First-principles data

MACE-MPA-0 (machine-learned potential) gives HgMg5S4Se2 in P3m1 (-3% biaxial strain in the (11-20) plane) an E_strain of 9.011 meV atom⁻¹ and a mean in-plane normal stress in the tension-positive convention of -1.823 GPa.